LDA on r²SCAN+rVV10 geometries gives a free-standing (111) film of 5 cation layers cut from polar orthorhombic (Pca21) HfO2 (polar axis c, with 1 × (O²⁻ added on the positive face and O²⁻ taken off on the negative face) per 45 Å² cell) (remark: not checked against measurements) a vacuum level difference between the polar faces (positive minus negative) of 0.37 eV.